Calculated properties

low-cristobalite SiO2(101) carrying 4.9 single silanol (≡Si–OH) sites per nm², etch step (*CH2)2(*O)SiF + HF(g) + H2O(g) → (*CH2)2SiF2 + *OH + H2O(g) (HF breaking the Si-O back bond, with H2O as the proton's relay; CH2 in place of two of the site's O neighbours), 1.63 nm² cell / HSE06-D3(BJ)//r²SCAN+rVV10 with a ωB97M-V cluster correction (remark: r2SCAN+rVV10 missed its lab check on barriers; a higher saddle may lie on the way; a lower path may exist; the saddle covers only a later part of the step; the saddle covers only part of the step) / reverse barrier (from the adsorbed products): 1.75 eV
β-Si3N4(0001) with mixed NH2 (6.0 per nm²) and NH (6.0 per nm²) termination, reaction N-MoF5* + N2H4 → N-MoF4(NHNH2)* + HF (co-reactant's ligand exchange; following N-H* + MoF6 → N-MoF5* + HF; the grafted Mo is bonded to one N of the surface; one surface proton has also moved), 1.50 nm² cell / ωB97M-V//r²SCAN+rVV10 (remark: r2SCAN+rVV10 missed its lab check on barriers; a higher saddle may lie on the way; its electronic state is in doubt; the saddle covers only a later part of the step; the saddle covers only part of the step) / reverse barrier (from the adsorbed products): 0.55 eV
OH-terminated β-Ga2O3(010) with 5.8 terminal OH/nm² plus 5.8 bridging OH/nm², reaction O-H* + ZnCl2 → O-ZnCl* + HCl (first ligand exchange), 1.37 nm² cell / rev-vdW-DF2//r²SCAN+rVV10 (remark: r2SCAN+rVV10 missed its lab check on barriers; a higher saddle may lie on the way; a lower path may exist; the saddle covers only a later part of the step; the saddle covers only part of the step) / reverse barrier (from the adsorbed products): 0.68 eV
(2×1)-reconstructed Si0.5Ge0.5(100) surface with each dimer atom terminated by one hydrogen atom, etch step (*Si)SiH3 + *Ge-H → *Si-*Ge + SiH4(g) (SiH4 leaving, with a neighbour's H; once the site has reacted with 2 H2), at the Si that starts bonded to H at 1.48, H at 1.49, H at 1.49 and Si at 2.35 Å, whose 2.35 Å bond breaks, 1.22 nm² cell / rev-vdW-DF2//r²SCAN+rVV10 (remark: r2SCAN+rVV10 missed its lab check on barriers; a lower path may exist; may include the relief of strain in an etched pit; one random arrangement of the alloy) / reverse barrier (from the adsorbed products): 0.23 eV
fivefold site of ScF3(100), ligand transfer F* + BCl3 → Cl* + BFCl2, which hands Cl to a top Sc atom (originally bonded to 5 F; already with 2 Cl in place of as many F), 1.62 nm² cell / RPBE//r²SCAN+rVV10 (remark: r2SCAN+rVV10 missed its lab check on barriers; a higher saddle may lie on the way; other bonds change too; the saddle covers only a later part of the step; the saddle covers only part of the step) / reverse barrier (from the adsorbed products): 0.78 eV
Ge dangling bond bonded to two Si atoms and one Ge atom near the interface between SiO2 and fully relaxed Si0.5Ge0.5(001), 0.5 Å into the Si0.5Ge0.5 from interface 2, total charge 0, reaction: Ge• + NH3 → Ge-NH2 + H / HSE06 (remark: one path at one site in one model; the bonds that change differ from those named; the released atom ends up bonded, not free; not checked against measurements) / reverse barrier: 0.44 eV
Cl-terminated Si(100)-(2×1), one Cl per dimer atom, etch step (*Ge)2(*SiCl)SiCl + Cl(g) → (*Ge)(*SiCl)SiCl2 + *Ge• (Cl• breaking the Si-Ge back bond, from the Si side; Ge in place of two of the site's Si neighbours), 1.18 nm² cell / RPBE//r²SCAN+rVV10 (remark: r2SCAN+rVV10 missed its lab check on barriers; its electronic state is in doubt; semilocal DFT tends to lower or remove radicals' barriers; the saddle covers only part of the step; the saddle may be that of another motion) / reverse barrier (from an intermediate): 1.01 eV
Rh(111) with 1.0 F/nm² on the terrace, etch step *RhF3 + *F → RhF4(g) (the Rh is an adatom, and takes F from the terrace), 0.99 nm² cell / r²SCAN+rVV10 (remark: not checked against measurements; a higher saddle may lie on the way; r2SCAN+rVV10's magnetism here may be an artefact) / reverse barrier (from the adsorbed products): 0.60 eV
H-covered 4H-SiC(0001), reaction SiH4(g) + H* → SiH3* + H2(g) (exchange with a surface group; the molecule's Si atom gives one of its own H atoms to the leaving group, and takes the surface's) at a surface Si atom, 0.98 nm² cell / ωB97M-V//r²SCAN+rVV10 with a CCSD(T) cluster correction (remark: not checked against measurements; the path's product lies well above the lowest) / reverse barrier (from the adsorbed products): 0.51 eV
Cl-covered monoclinic HfO2(-111), 9.2 Cl atoms/nm², ligand transfer Cl* + Htfac → tfac* + HCl (tfac = trifluoroacetylacetonate), which hands tfac to a top Hf atom (originally bonded to 4 O and 3 Cl), 1.31 nm² cell / ωB97M-V//r²SCAN+rVV10 (remark: r2SCAN+rVV10 missed its lab check on barriers; a far lower form of the product probably exists; a higher saddle may lie on the way; a lower path may exist; includes the strain of a crowded layer) / reverse barrier (from the adsorbed products): 0.82 eV
near-interface Si dangling bond (back bonds: 2 Si, 1 O) in HfO2 on Si(001), 0.4 Å into the Si from interface 1, the upper (001) face of Si against HfO2, total charge 0, reaction: Si-H + NH3 → Si-NH2 + H2 / HSE06 (remark: one path at one site in one model; the products have a lower arrangement; not checked against measurements) / reverse barrier: 1.46 eV / reaction energy (final less initial state): -0.01 eV
bare Ge(100), with buckled dimers (p(2×2)), etch step COF2(g) → COF (on 1 Ge) + F (on 1 Ge) (COF2 breaking its C-F bond), 1.28 nm² cell / HSE06-D3(BJ)//r²SCAN+rVV10 (remark: not checked against measurements; the path starts from an adduct; the saddle covers only a later part of the step; the saddle covers only part of the step) / reverse barrier: 1.87 eV
amorphous Si2N2O with NH2, OH and NH surface densities of 1.7, 3.4 and 3.4 nm⁻², respectively, etch step (*NH)2(*O)Si(OH) + HF(g) → (*NH)2SiF(OH) + *OH (HF breaking the Si-O back bond), at the Si that starts bonded to O at 1.62, O at 1.66, N at 1.70 and N at 1.73 Å, whose 1.66 Å bond breaks, 1.18 nm² cell / HSE06-D3(BJ)//r²SCAN+rVV10 (remark: r2SCAN+rVV10 missed its lab check on barriers; a higher saddle may lie on the way; its edge-sharing tetrahedra may be unusually reactive; one patch of a glass that a learned potential made; one site of one small amorphous model; the product has a lower form; the surface is metastable, as it has a lower form) / reverse barrier: 1.47 eV
missing O atom near the interface of an Al2O3 film on Ge(001), 6.0 Å into the amorphous Al2O3 from interface 1, the upper (001) face of Ge against Al2O3, total charge +1, reaction: H in the O vacancy → the vacancy + H on a nearby anion / HISS (remark: one path at one site in one model; a route with other bond changes is lower; an end point may not be fully relaxed; more than one step, with one saddle converged; the path dips below its end; not checked against measurements) / reverse barrier: 0.53 eV
clean zincblende ZnS(110), etch step HF(g) → F (on 1 Zn) + H (on 1 S), with the surface's Zn-S parted (HF splitting its H-F bond, starting over Zn and S), 1.22 nm² cell / rev-vdW-DF2//r²SCAN+rVV10 (remark: not checked against measurements; the product is barely a minimum) / reverse barrier: 0.01 eV
unbroken Si–Si bond near the interface of SiO2 with relaxed Si0.25Ge0.75(001), 0.7 Å into the Si0.25Ge0.75 from interface 2, total charge 0, reaction: Si-Si + NH3 → Si-NH2 + H-Si / r²SCAN (remark: one path at one site in one model; an end point may not be fully relaxed; not checked against measurements) / reverse barrier: 2.11 eV